{"compound": "F1 H1 Ni1 O1", "space_group": "No. 160", "system": "neutral nickel vacancy (V_Ni), 28-atom host supercell", "method": "LDA+U", "net spin moment of the cell [μB]": 14, "largest spin moment on one atom [μB]": 1.863}
{"compound": "S7 Se1 Sn3 Ti1", "space_group": "No. 160", "system": "neutral native selenium interstitial (Seᵢ), 24-atom host supercell", "method": "GGA-PBEsol", "remark": "doubtful", "net spin moment of the cell [μB]": 0.203, "largest spin moment on one atom [μB]": 0.049}
{"compound": "AgGaO2", "space_group": "Pna21", "system": "Zn substituting for Ga, 1 in 8", "method": "BEEF-vdW", "remark": "doubtful", "net spin moment of the cell [μB]": 0.002, "largest spin moment on one atom [μB]": 0.002}
{"compound": "Cd1 S1", "space_group": "No. 59", "system": "arsenic incorporated on the sulfur sublattice (As_S) (site 1 of 2), 1 in every 12 substituted", "method": "r2SCAN+rVV10", "remark": "doubtful: the moment doesn't fit the electron count, so bands are partly filled on this k-mesh", "net spin moment of the cell [μB]": 0.775, "largest spin moment on one atom [μB]": 0.236}